Computed values

According to detailed balance with unit sticking on RPBE//rev-vdW-DF2, Al(CH3)2Cl adsorbed on Al/Cu-terminated θ-CuAl2(101) (remark: the same calculation in rev-vdW-DF2 missed its lab check on binding energies) has a log10 of the thermal desorption rate constant k_des in s⁻¹ at 200 °C of 12.6, a log10 of the thermal desorption rate constant k_des in s⁻¹ at 300 °C of 13.3 and a log10 of the thermal desorption rate constant k_des in s⁻¹ at 400 °C of 13.7.
At the detailed balance with unit sticking on RPBE//rev-vdW-DF2 level, AlBrI2* on Al-terminated D0₂₃ (tI16) ZrAl3(110) (remark: the same calculation in rev-vdW-DF2 missed its lab check on binding energies; some starts fell apart, so it may be short-lived) shows a log10 of the thermal desorption rate constant k_des in s⁻¹ at 200 °C of 1.6, a log10 of the thermal desorption rate constant k_des in s⁻¹ at 300 °C of 4.3 and a log10 of the thermal desorption rate constant k_des in s⁻¹ at 400 °C of 6.2.
According to detailed balance with unit sticking on optB88-vdW//rev-vdW-DF2, Al(N(CH3)2)2(dmap) adsorbed on Al-terminated NiAl(100) (dmap: 1-dimethylamino-2-propoxide) (remark: the same calculation in rev-vdW-DF2 missed its lab check on binding energies) has a log10 of the thermal desorption rate constant k_des in s⁻¹ at 200 °C of -15.6, a log10 of the thermal desorption rate constant k_des in s⁻¹ at 300 °C of -9.3 and a log10 of the thermal desorption rate constant k_des in s⁻¹ at 400 °C of -4.9.
At the detailed balance with unit sticking on optB88-vdW//rev-vdW-DF2 level, AlF3 adsorbed on Pt(111) (remark: the same calculation in rev-vdW-DF2 missed its lab check on binding energies) shows a log10 of the thermal desorption rate constant k_des in s⁻¹ at 200 °C of 4.9, a log10 of the thermal desorption rate constant k_des in s⁻¹ at 300 °C of 6.7 and a log10 of the thermal desorption rate constant k_des in s⁻¹ at 400 °C of 7.9.
At the detailed balance with unit sticking on optB88-vdW//rev-vdW-DF2 level, Al(N(CH3)2)2Cp adsorbed on Al/Cu-terminated η2-CuAl(001) (axes b < c < a) (remark: the same calculation in rev-vdW-DF2 missed its lab check on binding energies; an adsorbate's ring lies on the surface, and has nearly left its metal) shows a log10 of the thermal desorption rate constant k_des in s⁻¹ at 200 °C of -13.5, a log10 of the thermal desorption rate constant k_des in s⁻¹ at 300 °C of -7.3 and a log10 of the thermal desorption rate constant k_des in s⁻¹ at 400 °C of -2.9.
According to detailed balance with unit sticking on optB88-vdW//rev-vdW-DF2, Al(C2H5)2F on the mixed aluminum/ruthenium-terminated RuAl (110) surface (remark: the same calculation in rev-vdW-DF2 missed its lab check on binding energies) has a log10 of the thermal desorption rate constant k_des in s⁻¹ at 200 °C of -2.0, a log10 of the thermal desorption rate constant k_des in s⁻¹ at 300 °C of 1.6 and a log10 of the thermal desorption rate constant k_des in s⁻¹ at 400 °C of 4.2.
At the detailed balance with unit sticking on RPBE//rev-vdW-DF2 level, Al(CH2CHCH2)I2 adsorbed on Al-terminated Ni2Al3(10-11) (remark: the same calculation in rev-vdW-DF2 missed its lab check on binding energies) shows a log10 of the thermal desorption rate constant k_des in s⁻¹ at 200 °C of -1.2, a log10 of the thermal desorption rate constant k_des in s⁻¹ at 300 °C of 2.4 and a log10 of the thermal desorption rate constant k_des in s⁻¹ at 400 °C of 4.9.